ordered Rb₀.₂₅K₀.₇₅GaH [Pm] was studied in DFT (PBEsol), where its E_mix (ref. KGaH and RbGaH, both R3̄m) equals 1.514 meV per atom.